Crystal & Symmetry & Method & Calculated bandgap [eV] \\
\hline
RbK2TaSe4 & I-42m & evGW0@r2SCAN & 4.30 \\